Calculated properties

compound  symmetry  case  theory  remark  result
tetragonal Mg-Pt-Bi compound MgPt6Bi  P4/mmm, no. 123  neutral Bi monovacancy, 32-atom cell  HSE06  -  DOS within ~0.4 eV of E_F 0.560 states/eV per atom
tetragonal Sr-Pd-Zn-Al compound Sr2Pd4Zn3Al  P-4m2, no. 115  -  HSE06  -  DOS within ~0.4 eV of E_F 0.343 states/eV per atom
BeCu2GeSe4  I-42m  P substituting for Se, 1 in 16  PBEsol  -  DOS within ~0.4 eV of E_F 0.254 states/eV per atom
NiAs-type AlAs  P63/mmc  O substituting for As, 1 in 18  HSE06  -  DOS within ~0.4 eV of E_F 0.099 states/eV per atom
HfZrN2  P-6m2  (11-20) surface, 9.4 Å film  PBEsol  -  DOS within ~0.2 eV of E_F 0.516 states/eV per atom
trigonal Hf-Ta-Nb compound HfTaNb  P3m1, no. 156  neutral Hf-on-Nb antisite, 27-atom cell, from the pure elements  r2SCAN  -  formation energy E_f 0.23 eV
hexagonal Mg-Y-Au-Ag compound Mg3Y3Au2Ag  P-62m, no. 189  -  LDA  doubtful: it includes the strain energy of another functional's geometry  formation energy per atom -0.58 eV per atom
hexagonal scandium cobalt silicide Sc2Co3Si  P6_3/mmc, no. 194  (10-10)-oriented surface, 8.6 Å film  HISS  doubtful: it includes the strain energy of another functional's geometry  surface energy -0.05 J/m^2
trigonal S2Se2SnV  P-3m1, no. 164  -  r2SCAN  -  DOS within ~0.4 eV of E_F 0.316 states/eV per atom; spin polarization around the Fermi energy 82.22 %; maximum spin magnetic moment on a single atom 1.369 μB
rhombohedral C3N4Ti7  R-3m, no. 166  -  r2SCAN  -  a 3.020 Å; c 51.86 Å
orthorhombic hafnium nickel platinum silicide Hf4NiPtSi6  Fmm2, no. 42  -  HSE06  doubtful: it includes the strain energy of another functional's geometry  formation energy per atom -0.75 eV per atom
tetragonal Mg-Ta-Rh compound MgTa4Rh5  P4/mmm, no. 123  -  SevenNet-l3i5 (machine-learned potential)  -  B_0 189 GPa
monoclinic indium gold antimonide InAu5Sb2  P2_1/m, no. 11  (100)-oriented surface, 9.7 Å film  r2SCAN  -  E_vac − E_F 4.56 eV
rhombohedral copper sulfide CuS2  R-3m, no. 166  neutral Cu monovacancy, 24-atom cell  r2SCAN  -  average outward displacement of the defect's nearest neighbors 0.005 Å; largest displacement of a host atom 0.059 Å
monoclinic Ag2AsMn2S6  C2/m, no. 12  (110)-oriented surface, 15.2 Å film  LDA  not the ground state  calculated band-gap energy 0.00 eV
monoclinic beryllium copper gallium selenide BeCuGaSe3  Cm, no. 8  (010)-oriented surface, 3.8 Å film  TASK  -  ionization potential 5.20 eV